Cr replacing B (CrB) in cubic BN (charge +1, spin 1, about Td symmetry) was studied in r²SCAN on HSE06 geometries, where its net unpaired spin on all boron atoms combined equals 0.15 electrons, its net unpaired spin on all chromium atoms combined equals 1.90 electrons and its net unpaired spin on all nitrogen atoms combined equals -0.05 electrons.